Compound, Space group, Case, Theory, Result
Sc5Fe, C2/m, -, PBEsol, DOS near E_F (about ±0.2 eV) 1.227 states/eV per atom; Voigt–Reuss–Hill shear modulus 34.08 GPa; Young's modulus (Voigt–Reuss–Hill average) 87.08 GPa; ν_VRH 0.277; polycrystalline longitudinal elastic wave velocity v_l 5.425 km/s; transverse acoustic velocity v_T in polycrystalline form 3.011 km/s
Ca₂ScPd₃, -, "(101) film, around 10 Å in thickness, indices relative to the ordered structure's axes, outermost Ca exchanged for Li", r2SCAN, DOS near E_F (about ±0.2 eV) 0.462 states/eV per atom
La₅Ir₂Zn₅ (100), C2/m, slab thickness = 5.7 Å, BLYP, DOS near E_F (about ±0.2 eV) 0.763 states/eV per atom
Ca4Sb2N, I4/mmm, "(100) surface, 11.8 Å film", TM, DOS near E_F (about ±0.2 eV) 0.580 states/eV per atom
CuAl8, -, "(100) film, about 8 Å thick ({110} on the underlying cubic axes), with Ti for the outermost Al", r2SCAN, DOS near E_F (about ±0.2 eV) 0.745 states/eV per atom
IrSnS₄, P2/m, -, rVV10, DOS near E_F (about ±0.2 eV) 0.505 states/eV per atom; Voigt–Reuss–Hill shear modulus 32.09 GPa; Young's modulus (Voigt–Reuss–Hill average) 81.38 GPa; ν_VRH 0.268
Zr₂Zn₃ (100), Fdd2, slab thickness = 6.9 Å, r2SCAN+SOC, DOS near E_F (about ±0.2 eV) 1.019 states/eV per atom
CaRuRhAs₂ (100), I4̄m2, slab thickness = 8.2 Å, r2SCAN, DOS near E_F (about ±0.2 eV) 0.493 states/eV per atom
ScAgCuIn (110), F4̄3m, slab thickness = 11.5 Å, HSE12, DOS near E_F (about ±0.2 eV) 0.331 states/eV per atom
TiNb₂Si₆ (001), C222, slab thickness = 19.7 Å, HSE06, DOS near E_F (about ±0.2 eV) 0.400 states/eV per atom
HfAuCuIn (110), F4̄3m, slab thickness = 9.2 Å, r2SCAN, DOS near E_F (about ±0.2 eV) 0.440 states/eV per atom
V₂Mo₂C₃ (001), C2/m, slab thickness = 10.2 Å, r2SCAN, DOS near E_F (about ±0.2 eV) 0.563 states/eV per atom